First-principles data

When H2O adsorbed on a full inhibitor layer of N,N-dimethylaniline (bound by PhNMe2 → C8H10N* + ½ H2; 2.0 per nm²) on bare W(110) (1.48 nm² cell, gas at 10 Pa) is calculated with transition-state theory on rev-vdW-DF2//r2SCAN+rVV10 (remark: r2SCAN+rVV10 missed its lab check on layers' densities and losses), the log10 of the equilibrium fractional coverage by the intact molecule at 250 °C, ignoring reactions is -7.8.
When tricarbonyl(trimethylenemethane)ruthenium adsorbed on a full inhibitor layer of 1,3-diisopropylimidazol-2-ylidene (bound by IiPr → C9H15N2* + ½ H2; 1.7 per nm²), less one molecule per cell, on bare (100) face of TiN (1.78 nm² slab cell, gas phase at 10 Pa) is calculated with transition-state theory on optB88-vdW//r2SCAN+rVV10 (remark: not checked against measurements; with estimated vibrations), the log10 of the equilibrium fractional coverage by the intact molecule at 250 °C, ignoring reactions is -2.4.
We ran transition-state theory on ωB97M-V//r2SCAN+rVV10 on H2O adsorbed on a full inhibitor layer of octylphosphonic acid (bound by OctPO3H2 + OH* → PC8H18O3* + H2O; 4.1 per nm²) on amorphous SiO2 film surface with an areal OH density of 4.1/nm² (1.45 nm² slab cell, gas phase at 10 Pa) (remark: r2SCAN+rVV10 missed its lab check on layers' densities and losses; one patch of a glass that a learned potential made; the reference surface relaxed to a lower form; the slab has a lower form) and found that its log10 of the equilibrium fractional coverage by the intact molecule at 250 °C, ignoring reactions is -5.2.
We ran transition-state theory on ωB97M-V//r2SCAN+rVV10 on bis(ethylcyclopentadienyl)ruthenium adsorbed on a full inhibitor layer of aniline (bound by aniline + OH* → C6H6N* + H2O; 4.6 per nm²) on OH-terminated monoclinic HfO2(-111) (2.3 terminal and 2.3 bridging OH nm⁻²) (1.31 nm² slab cell, gas phase at 10 Pa) (remark: not checked against measurements; with estimated vibrations) and found that its log10 of the equilibrium fractional coverage by the intact molecule at 250 °C, ignoring reactions is -8.1.